Q: What does rev-vdW-DF2 give for an ordered monolayer of the amine C4H11N (R-NH2 → RNH2*, R = butyl) on clean Cu(100) (2-molecule cell, 5.26 molecules/nm²) (remark: not checked against measurements)?
A: The monolayer formation energy per molecule from the uncoated substrate and the vapor (negative values favorable) is -0.83 eV, the area-normalised energy of reaction between the uncoated substrate and the vapour (negative when exothermic) is -4.4 eV/nm² and the Φ_bare is 4.81 eV.

Q: What does BEEF-vdW on rev-vdW-DF2 geometries give for an ordered monolayer of the carboxylic acid C11H5F17O2 (R-COOH → RCOO* + H*, R = 1H,1H,2H,2H-perfluorodecyl, H* on a surface anion) on bare monoclinic ZrO2(-111) substrate (1-molecule cell, 2.25 molecules/nm²) (remark: not checked against measurements)?
A: The monolayer formation energy per molecule from the uncoated substrate and the vapor (negative values favorable) is -2.69 eV.

Task: estimate the r2SCAN+rVV10 on rev-vdW-DF2 geometries result for an ordered monolayer of the phosphonic acid C11H23O3P (R-PO(OH)2 → RPO3H* + H*, R = undec-10-enyl, H* on a surface anion) on bare monoclinic HfO2(-111) substrate (1-molecule cell, 2.29 molecules/nm²) (remark: not checked against measurements; protons moved, so the layer isn't quite the equation's product).
Answer: monolayer formation energy per molecule from the uncoated substrate and the vapor (negative values favorable) -4.78 eV

Q: What does r2SCAN+rVV10 on rev-vdW-DF2 geometries give for an ordered monolayer of the carboxylic acid C11H5F17O2 (R-COOH → RCOO* + H*, R = 1H,1H,2H,2H-perfluorodecyl, H* on a surface anion) on pristine α-Al2O3(0001) (2-molecule cell, 2.04 molecules/nm²) (remark: not checked against measurements; a surface atom has sunk, which raises the work function, and another form may be as low)?
A: The monolayer formation energy per molecule from the uncoated substrate and the vapor (negative values favorable) is -3.42 eV.

Task: estimate the rev-vdW-DF2 result for an ordered monolayer of the alcohol C18H38O (R-OH → RO* + H*, R = octadecyl, H* on a surface anion) on clean Cu2O(111) (1-molecule cell, 3.23 molecules/nm²) (remark: not checked against measurements; a non-stoichiometric surface may be more stable; protons moved, so the layer isn't quite the equation's product; includes a rearrangement of the surface).
Answer: monolayer formation energy per molecule from the uncoated substrate and the vapor (negative values favorable) -2.55 eV and area-normalised energy of reaction between the uncoated substrate and the vapour (negative when exothermic) -8.2 eV/nm²

Task: estimate the optB88-vdW on rev-vdW-DF2 geometries result for an ordered monolayer of the thiol C2H6S (R-SH → RS* + ½ H2, R = ethyl) on clean Co(0001) (2-molecule cell, 5.44 molecules/nm²) (remark: not checked against measurements).
Answer: monolayer formation energy per molecule from the uncoated substrate and the vapor (negative values favorable) -1.76 eV

Task: estimate the r2SCAN+rVV10 on rev-vdW-DF2 geometries result for an ordered monolayer of the phosphonic acid C18H39O3P (R-PO(OH)2 → RPO3H* + ½ H2, R = octadecyl) on clean Au(111) (1-molecule cell, 4.58 molecules/nm²) (remark: not checked against measurements; without the herringbone reconstruction).
Answer: monolayer formation energy per molecule from the uncoated substrate and the vapor (negative values favorable) -2.09 eV and Φ_bare 5.25 eV

Task: estimate the r2SCAN+rVV10 on rev-vdW-DF2 geometries result for an ordered monolayer of the amine C8H19N (R-NH2 → RNH2*, R = octyl) on clean W(110) (1-molecule cell, 3.54 molecules/nm²) (remark: not checked against measurements).
Answer: monolayer formation energy per molecule from the uncoated substrate and the vapor (negative values favorable) -1.91 eV and Φ_bare 5.02 eV

Q: What does BEEF-vdW on rev-vdW-DF2 geometries give for an ordered monolayer of the phosphonic acid C18H39O3P (R-PO(OH)2 → RPO3* + H2, R = octadecyl) on clean Mo(110) (1-molecule cell, 4.77 molecules/nm²) (remark: not checked against measurements)?
A: The monolayer formation energy per molecule from the uncoated substrate and the vapor (negative values favorable) is -3.89 eV and the Φ_bare is 4.79 eV.

Task: estimate the r2SCAN+rVV10 on rev-vdW-DF2 geometries result for an ordered monolayer of the carboxylic acid C7H6O2 (R-COOH → RCOO* + H*, R = phenyl, H* on a surface anion) on anatase-type TiO2 with a clean exposed (101) plane (1-molecule cell, 2.58 molecules/nm²) (remark: not checked against measurements).
Answer: monolayer formation energy per molecule from the uncoated substrate and the vapor (negative values favorable) -1.75 eV

Q: What does BEEF-vdW on rev-vdW-DF2 geometries give for an ordered monolayer of the alkyne C12H5F17 (Si-H* + R-C≡CH → Si-CH=CHR*, R = 1H,1H,2H,2H-perfluorodecyl) on (100)-oriented silicon (2x1 reconstruction, each dimer atom passivated by one hydrogen atom) (2-molecule cell, 3.38 molecules/nm²) (remark: not checked against measurements)?
A: The monolayer formation energy per molecule from the uncoated substrate and the vapor (negative values favorable) is -2.74 eV.

Task: estimate the rev-vdW-DF2 result for an ordered monolayer of the thiol C12H26S (R-SH → RS* + H*, R = dodecyl, H* on a surface anion) on bare monoclinic WO3(001) (1.84 molecules per nm², 1 per cell) (remark: not checked against measurements; protons moved, so the layer isn't quite the equation's product).
Answer: monolayer formation energy per molecule from the uncoated substrate and the vapor (negative values favorable) -1.75 eV and area-normalised energy of reaction between the uncoated substrate and the vapour (negative when exothermic) -3.2 eV/nm²

Q: What does r2SCAN+rVV10 on rev-vdW-DF2 geometries give for an ordered monolayer of the thiol C12H26S (R-SH → RS* + H*, R = dodecyl, H* on a surface anion) on bare rutile SnO2(110) (1-molecule cell, 2.33 molecules/nm²) (remark: not checked against measurements; sensitive to the slab's thickness)?
A: The monolayer formation energy per molecule from the uncoated substrate and the vapor (negative values favorable) is -3.12 eV.

Q: What does BEEF-vdW on rev-vdW-DF2 geometries give for an ordered monolayer of the thiol C11H22S (R-SH → RS* + ½ H2, R = undec-10-enyl) on clean Ru(0001) (2-molecule cell, 4.54 molecules/nm²) (remark: not checked against measurements)?
A: The monolayer formation energy per molecule from the uncoated substrate and the vapor (negative values favorable) is -2.31 eV and the Φ_bare is 5.23 eV.

Q: What does BEEF-vdW on rev-vdW-DF2 geometries give for an ordered monolayer of the phosphonic acid C4H11O3P (R-PO(OH)2 → RPO3H* + ½ H2, R = butyl) on bare Ag(111) (3.47 molecules per nm², 1 per cell) (remark: not checked against measurements)?
A: The monolayer formation energy per molecule from the uncoated substrate and the vapor (negative values favorable) is -0.93 eV and the Φ_bare is 4.68 eV.

Q: What does BEEF-vdW on rev-vdW-DF2 geometries give for an ordered monolayer of the thiol C11H24S (R-SH → RS* + ½ H2, R = undecyl) on bare Pt(111) (3.75 molecules per nm², 1 per cell) (remark: not checked against measurements)?
A: The monolayer formation energy per molecule from the uncoated substrate and the vapor (negative values favorable) is -1.84 eV and the Φ_bare is 5.91 eV.

Q: What does BEEF-vdW on rev-vdW-DF2 geometries give for an ordered monolayer of the thiol C18H38S (R-SH → RS* + H*, R = octadecyl, H* on a surface anion) on bare GaN(10-10) (3.04 molecules per nm², 1 per cell) (remark: not checked against measurements)?
A: The monolayer formation energy per molecule from the uncoated substrate and the vapor (negative values favorable) is -3.64 eV.

Q: What does r2SCAN+rVV10 on rev-vdW-DF2 geometries give for an ordered monolayer of the thiol C12H26S (R-SH → RS* + ½ H2, R = dodecyl) on clean Ir(111) (1-molecule cell, 5.24 molecules/nm²) (remark: not checked against measurements; a thicker slab probably binds a little more strongly)?
A: The monolayer formation energy per molecule from the uncoated substrate and the vapor (negative values favorable) is -2.63 eV.

Task: estimate the optB88-vdW on rev-vdW-DF2 geometries result for an ordered monolayer of the silanetriol C11H26O3Si (O-H* + R-Si(OH)3 → O-Si(OH)2R* + H2O, R = undecyl) on α-cristobalite SiO2(101) with 4.9 Q³ silanols per nm² (1-molecule cell, 2.45 molecules/nm²) (remark: not checked against measurements; the silanes aren't cross-linked).
Answer: monolayer formation energy per molecule from the uncoated substrate and the vapor (negative values favorable) -1.97 eV

Task: estimate the rev-vdW-DF2 result for an ordered monolayer of the phosphonic acid C8H19O3P (R-PO(OH)2 → RPO3H* + H*, R = octyl, H* on a surface anion) on bare wurtzite ZnO(10-10) (3.98 molecules per nm², 2 per cell) (remark: not checked against measurements; a proton has passed between the heads, so the equation gives their average form).
Answer: monolayer formation energy per molecule from the uncoated substrate and the vapor (negative values favorable) -3.46 eV and area-normalised energy of reaction between the uncoated substrate and the vapour (negative when exothermic) -13.8 eV/nm²